| formula | case | method | remark | ΔE_rxn (electronic) [eV] | Gibbs reaction energy at 200 °C, all gases at 1 bar each [eV] | Gibbs reaction energy at 300 °C, all gases at 1 bar each [eV] | Gibbs reaction energy at 400 °C, all gases at 1 bar each [eV] |
|---|---|---|---|---|---|---|---|
| the reaction Co(acac)2(g) + 2 SiH4(g) → CoSi2(s) + 2 CH3CCH(g) + C2H4(g) + 2 CO(g) + 3 H2(g) + 2 H2O(g) | acac: acetylacetonate | r2SCAN+rVV10//rev-vdW-DF2 | this method missed its lab check, putting depositions too far uphill | 5.38 | -0.01 | -1.05 | -2.08 |
| reaction 2 Ni2Si(s) + Si2H6(g) → 4 NiSi(s) + 3 H2(g) | - | RPBE//rev-vdW-DF2 | not checked against measurements | -0.76 | -1.70 | -1.87 | -2.04 |
| reaction TiCpCl3(g) + 5 AlH3(N(CH3)3)(g) → Al3Ti(s) + AlCp(g) + AlCl3(g) + 5 N(CH3)3(g) + 15/2 H2(g) | - | RPBE//rev-vdW-DF2 | this method missed its lab check, putting depositions too far uphill | -0.35 | -5.61 | -6.62 | -7.64 |
| reaction MoCl4(g) + 3 SiH4(g) → MoSi2(s) + SiCl4(g) + 6 H2(g) | - | RPBE//rev-vdW-DF2 | this method missed its lab check, putting depositions too far uphill | -3.46 | -4.74 | -4.98 | -5.23 |
| the reaction RhF6(g) + (CH3)3CNH2(g) → Rh(s) + CH3CCH(g) + HCN(g) + 6 HF(g) | - | RPBE//rev-vdW-DF2 | this method missed its lab check, putting depositions too far uphill | -2.51 | -7.20 | -8.09 | -8.98 |
| the reaction Ir(EtCp)(cod)(g) + 81/2 H2O2(g) → Ir(s) + 15 CO2(g) + 51 H2O(g) | cod: 1,5-cyclooctadiene | r2SCAN+rVV10//rev-vdW-DF2 | this method missed its lab check, putting depositions too far uphill | -129.43 | -146.43 | -149.78 | -153.05 |
| reaction Ru(chd)(CO)3(g) + 2 [Al(CH3)2Cl]2(g) → RuAl2(s) + 2 Al(CH3)Cl2(g) + chd(g) + 3 CO(g) + 6 CH3(g) | chd: 1,3-cyclohexadiene | RPBE//rev-vdW-DF2 | this method missed its lab check, putting depositions too far uphill | 12.62 | 5.50 | 4.19 | 2.90 |
| reaction MoHCp(CO)3(g) + 1/4 CH3CH2OH(g) → Mo(s) + 13/8 CH2CHCCH(g) + 1/4 CH3CHO(g) + 3/2 CO2(g) | - | optB88-vdW//rev-vdW-DF2 | this method missed its lab check, putting depositions too far uphill | 3.01 | 1.29 | 0.95 | 0.60 |
| reaction Ti(N(CH3)2)3Cp(g) + 2 SiH4(g) → TiSi2(s) + 3 CH3NCH2(g) + 5/2 C2H4(g) + 3 H2(g) | - | rev-vdW-DF2 | this method missed its lab check, putting depositions too far uphill | 3.76 | -0.38 | -1.18 | -1.98 |
| reaction RuCl2(CO)3(g) + 2/3 SiH3CH3(g) → Ru(s) + 2/3 SiCl3CH3(g) + 3 CO(g) + H2(g) | - | optB88-vdW//rev-vdW-DF2 | this method missed its lab check, putting depositions too far uphill | 0.49 | -1.54 | -1.91 | -2.29 |
| reaction Co(acac)2(g) + Al(C2H5)3(g) → CoAl(s) + 6 C2H4(g) + 4 CO(g) + 5/2 H2(g) | acac: acetylacetonate | rev-vdW-DF2 | this method missed its lab check, putting depositions too far uphill | 8.13 | -0.27 | -1.78 | -3.29 |
| reaction 3 RhF6(g) + 17 SiH3Cl(g) → Rh3Si4(s) + 9/2 SiF4(g) + 17/2 SiCl2(g) + 51/2 H2(g) | - | optB88-vdW//rev-vdW-DF2 | this method missed its lab check, putting depositions too far uphill | -38.72 | -49.92 | -52.01 | -54.13 |
| reaction Ti(CH3CH(CH3)O)4(g) + 5/2 [AlH(CH3)2]2(g) → TiAl(s) + 4 Al(CH3CH(CH3)O)(CH3)2(g) + 3/2 H2(g) + 2 CH4(g) | - | r2SCAN+rVV10//rev-vdW-DF2 | this method missed its lab check, putting depositions too far uphill | 0.49 | -2.21 | -2.77 | -3.32 |
| the reaction ScCp3(g) + 3 AlH3(N(CH3)3)(g) → Al3Sc(s) + 3 CpH(g) + 3 N(CH3)3(g) + 3 H2(g) | - | rev-vdW-DF2 | this method missed its lab check, putting depositions too far uphill | 1.45 | -1.76 | -2.42 | -3.06 |
| reaction Rh(CH2CHCH2)3(g) + 1/2 [Al(N(CH3)2)3]2(g) → RhAl(s) + 3 CH3CHCH2(g) + 3 HCN(g) + 3 CH4(g) | - | rev-vdW-DF2 | this method missed its lab check, putting depositions too far uphill | 1.53 | -4.87 | -6.07 | -7.27 |
| reaction 1/4 CoSi(s) + SiHCl3(g) → 1/4 CoSi2(s) + 3/4 SiCl4(g) + 1/2 H2(g) | - | optB88-vdW//rev-vdW-DF2 | not checked against measurements | -0.03 | -0.10 | -0.11 | -0.12 |
| reaction Co(acac)3(g) + 2 Si2Cl6(g) + 3/2 H2(g) → CoSi(s) + 3 SiCl4(g) + 6 C2H4(g) + 3 CO2(g) | acac: acetylacetonate | RPBE//rev-vdW-DF2 | this method missed its lab check, putting depositions too far uphill | 0.13 | -5.78 | -6.94 | -8.06 |
| the reaction TaBr5(g) + 7/3 [AlCl3]2(g) + 7 H2(g) → Al3Ta(s) + 5/3 AlBr3(g) + 14 HCl(g) | - | rev-vdW-DF2 | this method missed its lab check, putting depositions too far uphill | 14.63 | 10.73 | 9.94 | 9.16 |
| reaction 3 Ir(acac)(CO)2(g) + 10 SiH2I2(g) → Ir3Si5(s) + 3 CH3C(O)CHCCH2(g) + 5 SiI4(g) + 3/2 CO2(g) + 9/2 CO(g) + 10 H2(g) + 3/2 H2O(g) | acac: acetylacetonate | r2SCAN+rVV10//rev-vdW-DF2 | this method missed its lab check, putting depositions too far uphill | 2.75 | -5.26 | -6.73 | -8.22 |
| the reaction 3 Mo(PF3)6(g) + 4/3 SiH3Cl(g) → Mo3Si(s) + 1/3 SiCl4(g) + 18 PF3(g) + 2 H2(g) | - | rev-vdW-DF2 | this method missed its lab check, putting depositions too far uphill | 7.68 | -5.94 | -8.49 | -11.00 |
| conversion of IrCl(CO)3(g) + 2 Al(CH3)3(g) into IrAl(s) + Al(CH3)2Cl(g) + 3 CO(g) + 4 CH3(g) | - | optB88-vdW//rev-vdW-DF2 | this method missed its lab check, putting depositions too far uphill | 6.00 | 2.35 | 1.69 | 1.04 |
| the reaction 1/2 [NiCl2]2(g) + 1/2 Si3H8(g) → NiSi(s) + 1/2 SiCl4(g) + 2 H2(g) | - | RPBE//rev-vdW-DF2 | this method missed its lab check, putting depositions too far uphill | -3.04 | -3.54 | -3.63 | -3.72 |
| the reaction Mo(s) + MoCl4(g) → 2 MoCl2(s) | - | r2SCAN+rVV10//rev-vdW-DF2 | this method missed its lab check, putting depositions too far uphill | -2.52 | -1.30 | -1.07 | -0.83 |
| reaction TiBr4(g) + 3/2 SiH3Cl(g) → TiSi(s) + 1/2 SiHCl3(g) + 4 HBr(g) | - | r2SCAN+rVV10//rev-vdW-DF2 | this method missed its lab check, putting depositions too far uphill | 3.25 | 2.06 | 1.83 | 1.60 |